First-principles data

1. bare Ru(10-10) versus amorphous SiO2 with 4.1 OH per nm², initial uptake of MoOCl4 with no inhibitor, precursor at 10 Pa: transition-state theory on rev-vdW-DF2//r²SCAN+rVV10 (no better than guessing on published processes) (remark: this method missed its lab check on sticking probabilities; first steps on ideal surfaces, not a film's selectivity; one patch of a glass that a learned potential made; the slab has a lower form; this approach missed its lab check on selectivity; uptake on Ru(10-10) may be too high) log10 uptake rate on Ru(10-10) minus log10 uptake rate on SiO₂ at 250 °C 2.3, log10 uptake rate on Ru(10-10) minus log10 uptake rate on SiO₂ at 400 °C 2.9, log10 uptake rate on Ru(10-10) minus log10 uptake rate on SiO₂ at 550 °C 3.2